adsorbed OSiO on Mo(110) / optB88-vdW//rev-vdW-DF2 (remark: the same calculation in rev-vdW-DF2 missed its lab check) / formation energy (gas-phase references: H₂O, SiH₄, H₂) -3.43 eV
N_O in amorphous In-Ga-Zn-O (In:Ga:Zn = 10:1:1), O site, originally CN = 3 with r(O–In) = 2.09, 2.15, 2.18 Å, E_C − E_F = 0, w.r.t. ½N₂ and ½O₂ / r2SCAN meta-GGA (remark: a learned potential made the glass; not checked against measurements, and a related check on crystals missed; a single hole may be bound too weakly; one site in one model) / E^f (q = 0) 4.52 eV
amorphous gallium zinc oxide (5:1 Ga:Zn) with one O replaced by N, O site, originally CN = 3 with r(O–Ga) = 1.83, 1.84, 1.92 Å, E_C − E_F = 0, w.r.t. ½N₂ and ½O₂ / DD-PBE0 (remark: a learned potential made the glass; not checked against measurements, and a related check on crystals missed; a single hole may be bound too weakly; one site in one model) / E^f (q = 0) 4.80 eV
O vacancy near the SiO₂/Si(001) interface (model 3), 5.6 Å into the amorphous SiO₂ from interface 1, site bonded to 2 Si, E_F at the VBM of Si, vs. O₂ molecules / r2SCAN meta-GGA (remark: one site in one model; not converged with the cell's size; not checked against measurements) / defect formation energy E_f for q = +1 7.93 eV
O_i in a-In-Ga-O (In:Ga = 2:1), at a site where it rests at charge 0 as a peroxide ion, with O bonded to In at 2.26 Å, In at 2.35 Å, and O bonded to Ga at 1.93 Å, In at 2.21 Å, In at 2.40 Å, Fermi level at the conduction band minimum, against ½O2 / HSE06 (relaxed in HSE06) (remark: a learned potential made the glass; not checked against measurements, and a related check on crystals missed; one site in one model; includes a lasting rearrangement of the glass) / E^f (q = -2) -1.20 eV
adsorbed CH₃CHCH on Ru(101̄1) / rev-vdW-DF2 (remark: this method missed its lab check) / formation energy referenced to gas-phase CH₄ and H₂ 1.52 eV
O_i in a-InGaZnO₄ (quench rate 3 K/ps), at a site where it rests at charge 0 as a peroxide ion, with O bonded to Ga at 1.89 Å, In at 2.19 Å, and O bonded to Zn at 1.96 Å, In at 2.25 Å, Ga at 2.33 Å, Fermi level at the conduction band minimum, against ½O2 / r2SCAN meta-GGA (remark: a learned potential made the glass; not checked against measurements, and a related check on crystals missed; a single hole may be bound too weakly; one site in one model) / E^f (q = -1) 0.04 eV
interstitial F in amorphous In-Ga-Zn oxide (In:Ga:Zn = 2:3:1), at a site where it rests at charge -1 as a fluoride ion, with F bonded to Ga at 2.06 Å, In at 2.16 Å, Ga at 2.27 Å, Fermi level at the conduction band minimum, against ½F2 / HSE06 (relaxed in HSE06) (remark: a learned potential made the glass; not checked against measurements; one site in one model) / E^f (q = -1) -3.39 eV
atomic H adsorbed on Rh(111) precovered with 7.9 O per nm², 1.01 nm² cell / RPBE//rev-vdW-DF2 (remark: the same calculation in rev-vdW-DF2 missed its lab check on clean surfaces; the search may have missed a lower arrangement of the layer) / formation energy relative to H₂(g) -0.03 eV / ΔΔE_ads vs. clean surface (positive = weaker binding) 0.34 eV
CCHO adsorbed on Ir(111) / r2SCAN+rVV10//rev-vdW-DF2 (remark: the same calculation in rev-vdW-DF2 missed its lab check) / formation energy (gas-phase references: CH₄, H₂O, H₂) 2.90 eV
CHOH* on Si-terminated IrSi(011) (setting with b < a < c) / rev-vdW-DF2 (remark: this method missed its lab check) / formation energy (gas-phase references: CH₄, H₂O, H₂) 1.33 eV
Ru(chd)(CO)2 adsorbed on Al-terminated RuAl(100), chd: 1,3-cyclohexadiene / RPBE//rev-vdW-DF2 (remark: the same calculation in rev-vdW-DF2 missed its lab check) / E_f (vs. Ru(s), CH₄(g), H₂O(g), H₂(g)) 9.74 eV